[DFT (r2SCAN)] Al3Fe7 [C2/m, monoclinic]: shear modulus = 58 GPa, Young's modulus = 155 GPa
[DFT (r2SCAN)] BaAg2As2 [I4/mmm]: density = 7.09 g/cm³, energy above competing phases = 16 meV/atom, cohesive energy = 3.28 eV/atom, states at Fermi level = 0.31 per eV per atom
[the RPA on formation and cohesion (on r²SCAN's orbitals)] AlAsO3 [R-3, rhombohedral]: cohesive energy by the RPA = 5.07 eV per atom
[BEEF-vdW against the same mixture relaxed again] AlZn2Ta [P4/mmm, tetragonal], compare: mixture: energy in BEEF-vdW above the mixture of its competing phases = 39 meV per atom